When a Ni_Ir center (next to 12 Ir) in cubic RuIr₇ [No. 225] (1 out of 28) is calculated with r²SCAN, the density of states within about 0.4 eV of the Fermi energy is 0.940 states/eV per atom.
We ran HSE06+D3 on LuInI6 [C2] (remark: doubtful) and found that its electron band mass is 1.39 mₑ.
When the (1 1 0) facet of tetragonal Mg₂ScZn [No. 99] (4.4-Å-thick slab) is calculated with HSE06, the electron work function is 3.4 eV.
When the (1 1 0) facet of orthorhombic TaNbWSi₆ [No. 42] (8.0-Å-thick slab) is calculated with PBEsol, the density of states within about 0.2 eV of the Fermi energy is 0.446 states/eV per atom.
When the (0 1 0) facet of monoclinic TaNbN [No. 11] (4.6-Å-thick slab) is calculated with r²SCAN, the electron work function is 3.5 eV.
We ran r2SCAN+rVV10 on rhombohedral Sc₃Zr₅N₈ [No. 166] and found that its density of states within about 0.4 eV of the Fermi energy is 0.263 states/eV per atom.
When the (001) surface of Ta2MoGe2Si4 [C2] (6.6 Å film) is calculated with r2SCAN+SOC (remark: doubtful: it includes the strain energy of another functional's geometry), the surface formation energy is 2.1 J m⁻².
When the (1 0 0) facet of tetragonal Nb₆VPt [No. 139] (4.6-Å-thick slab) is calculated with PBEsol, the electron work function is 4.4 eV.
We ran PET-OMat-S (machine-learned potential) on hexagonal RuCoNi₂ [No. 187] and found that its cell volume per atom is 12 Å³ per atom.
When the (0 0 1) facet of CrB-type strontium monogermanide (6.2-Å-thick slab) is calculated with PBEsol, the electron work function is 2.9 eV.
When the (0 0 1) facet of orthorhombic VMo₂ [No. 63] (13.0-Å-thick slab) is calculated with r²SCAN, the density of states within about 0.2 eV of the Fermi energy is 0.755 states/eV per atom.
We ran HSE12s on the (112̄0) facet of trigonal HgZn₃STe₃ [No. 156] (10.6-Å-thick slab) and found that its theoretical direct band gap is 1.939 eV.